{"formula": "GaAs", "case": "As vacancy adjacent to substitutional Si on the Ga site, net spin 0 μB at charge 0 and 1 μB at charge -1", "xc": "HISS", "remark": "the same atoms are lower as another defect; such values missed their lab check", "vertical excitation energy from the defect level to the CBM, initial charge state -1 [eV]": 0.75, "vertical emission energy for radiative capture of a hole by the defect in charge state -1 [eV]": 0.97}
{"formula": "gaseous SiF4⁺", "case": "doublet, cation of: silicon tetrafluoride", "xc": "ωB97X-D3(BJ)", "shortest Si–F bond length (central atom to ligand) [angstrom]": 1.526, "longest centre–ligand distance r_max(Si–F) [angstrom]": 1.647, "smallest ∠(F–Si–F) [degrees]": 75, "largest fluorine–silicon–fluorine bond angle [degrees]": 119}
{"formula": "Cu", "sg": "Fm-3m, no. 225", "case": "(111) cleavage through a layer of substitutional Ta on Cu sites, 4.52 Ta per nm² or 1 per 4 primitive cells of the plane, neutral cell, cut between atomic planes 2.06 Å apart", "xc": "r²SCAN", "decohesion stress at 2.2 Å opening without atomic relaxation [GPa]": 3.79}
{"formula": "aqueous [Ga(C3H3O4)(H2O)5]²⁺", "case": "octahedral, singlet, ligand bound by 1 carboxyl O, protonated at carboxyl O; ligand, in any protonation state: malonate", "xc": "ωB97M-V/SMD//B3LYP-D4 with 12 explicit outer waters", "summed IAO partial charge of the outer waters [e]": 0.82}
{"formula": "H interstitial defect in amorphous InGaZnO4, cooling rate = 3 K/ps", "case": "mean over sites", "xc": "HISS", "remark": "a learned potential made the glass; leaves out levels buried in the valence band, so may be too shallow", "filled Kohn-Sham level of H relative to the conduction band minimum, charge -1 [eV]": -2.74}
{"formula": "the hcp Ru(0001) / about 10 Å of melt-quenched Ta3SiN2 / hcp Ru(0001) junction", "case": "the lowest in energy of 3 small samples, listed from the bottom up, close-packed rows parallel", "xc": "r2SCAN + Landauer transport", "remark": "this method missed its lab check on sharp joins of pure metals; a learned potential made the glass", "specific resistance [fΩ m²]": 3.42, "mean electron reflection probability [%]": 85.3, "ballistic Landauer conductance per unit area [×10¹⁵ S/m²]": 0.2492}
{"formula": "Cp adlayer on silicon-terminated Mo5Si3(110)", "case": "1.01 nm² cell", "xc": "rev-vdW-DF2", "eΦ at an adsorbate coverage of 1.0 per nm² [eV]": 4.56, "layer-averaged Bader charge of the adsorbates at a surface density of 1.0 nm⁻² [e]": -1.37, "eΦ at an adsorbate coverage of 2.0 per nm² [eV]": 4.38, "layer-averaged Bader charge of the adsorbates at a surface density of 2.0 nm⁻² [e]": -1.39, "eΦ at an adsorbate coverage of 3.0 per nm² [eV]": 4.33, "layer-averaged Bader charge of the adsorbates at a surface density of 3.0 nm⁻² [e]": -1.09}
{"formula": "NH2/RhSi(011) adlayer system with Si termination (MnP-type, b < a < c)", "case": "1.58 nm² cell", "xc": "rev-vdW-DF2", "remark": "not checked against measurements; the surface itself rearranges; may be far too high, as forms that rebuild the surface were set aside", "average formation energy per adsorbate at a coverage of 13.9 nm⁻², relative to gas-phase NH3 and H2 [eV]": -0.09}
{"formula": "TiSi2", "sg": "Fddd, no. 70", "case": "self-supporting film (orientation (001), thickness 1.7 nm), with a the shortest axis and c the longest, 8 atomic layers, with 5.1 N atoms/nm² adsorbed in an ordered layer on the top face", "xc": "r²SCAN", "remark": "this method missed its lab check on elements' work functions; magnetic here, unlike the bulk, perhaps spuriously", "mean work function φ (upper and lower surfaces) [eV]": 3.99}
{"formula": "gas-phase reaction SiH2(py) → SiH2 + pyridine", "case": "py: pyridine", "xc": "a collision-limit estimate on ωB97M-V//PBE0-D3(BJ)", "remark": "not checked against measurements", "log10 of an upper bound on the high-pressure rate constant in s⁻¹ at 200 °C": 3.9, "log10 of an upper bound on the high-pressure rate constant in s⁻¹ at 300 °C": 6.3, "log10 of an upper bound on the high-pressure rate constant in s⁻¹ at 400 °C": 7.9}
{"formula": "Si(100)-(2×1) with 0.5 ML NH2 and 0.5 ML H (one of each on every dimer, NH2 all on one side of the row)", "case": "band of the bend of NH bonded to Mo and Si (the lower in wavenumber of 2 such; one mode per cell) at the reacting site after the step N-H* + MoO2Cl2 → N-MoO2Cl* + HCl, 1.2 nm² cell", "xc": "GGA-PBEsol", "remark": "the product may have lower forms", "harmonic frequency ω [cm^-1]": 816}
{"formula": "gaseous Hf(OOH)Cl3", "xc": "ωB97X-D3(BJ)", "electric dipole magnitude [D]": 2.51}